{"formula": "ZrMnPd6", "sg": "P4/mmm", "xc": "r²SCAN", "transverse speed of sound in a polycrystal [km/s]": 2.510, "elastic Debye temperature [K]": 336.2}